Simulation summary

Crystal	Symmetry	Case	Functional	Work function [eV]
(0001)-oriented Ti$_{2}$Zr$_{3}$Si$_{3}$ surface	P6$_{3}$/mcm, No. 193	-	r²SCAN	3.47
(0001)-oriented Nb$_{12}$Ta$_{7}$N$_{20}$ surface	P$\bar{6}$m2, No. 187	-	r²SCAN	6.47
(131)-oriented Al$_{5}$Ge surface	Cmmm, No. 65	-	r²SCAN	4.17
(331)-oriented Ga$_{2}$CoLi surface	Fm$\bar{3}$m, No. 225	-	r2SCAN+rVV10	3.74
(102)-oriented Zr$_{2}$ScN$_{3}$ surface	Pnma, No. 62	-	r²SCAN	1.95
Y4Si9	P-6	(0001) surface	r2SCAN+rVV10	4.58
(210)-oriented PdTiSi surface	Pnma, No. 62	-	r²SCAN	4.57
(01$\bar{1}$5)-oriented ReW$_{3}$Zr$_{2}$ surface	R$\bar{3}$m, No. 166	-	LDA	4.33
(11$\bar{2}$4)-oriented SnPt$_{2}$Ba surface	P6$_{3}$/mmc, No. 194	-	r²SCAN	3.46
C14 HfAl2	P63/mmc	(11-20) surface	r²SCAN	4.31
(10$\bar{1}$7)-oriented AlTc$_{2}$Mo$_{2}$Ti$_{2}$ surface	R$\bar{3}$m, No. 166	-	r²SCAN	4.57
(100)-oriented SnTe$_{3}$ surface	C2/m, No. 12	-	r2SCAN+rVV10	4.82
Ba6Ag5	Immm	(001) surface	r²SCAN	2.18
Fe2Pd7	C2/m	(40-3) surface	r²SCAN	4.73
(112)-oriented D8m pentamolybdenum trisilicide surface	-	-	r²SCAN	4.20
(001)-oriented Pt$_{2}$W$_{5}$ surface	I4/mmm, No. 139	-	r²SCAN	5.33